Computed values

r²SCAN run on lanthanum aluminum germanide (I41md, #109) finished: rms displacement along one axis at 298 K (La) = 0.075 Å, rms displacement along one axis at 298 K (Al) = 0.095 Å, rms displacement along one axis at 298 K (Ge) = 0.086 Å
r²SCAN run on L12 Ir3Ta finished: electron phonon coupling lambda = 0.21, three lowest branches share of lambda = 18 %, superconducting temperature = 0.00 K, superconducting temperature anisotropic = 0.00 K, Sommerfeld coefficient with phonon enhancement = 3.0 mJ/(K² mol of formula units), states of both spins at Fermi level = 0.27 per eV per atom